GGA-PBE predicts that Zn at a substitutional site in Pd (1 out of 27) has an a-axis lattice constant of 3.939 angstrom, an average distance from the dopant site to its 12 nearest neighbors of 2.762 angstrom and a change in cell volume per atom of -0.348 %.